DFT results

According to r2SCAN meta-GGA, a V_O defect in the vicinity of the interface between Al2O3 and the As-terminated (001) surface of GaAs (4.7 Å into amorphous Al2O3 from interface 1, the upper As-terminated GaAs(001) face against Al2O3, site bonded to 2 Al) (remark: one site in one model; shallow levels aren't counted) has a stable charge state q for EF anywhere in the GaAs band gap of 0.00 e.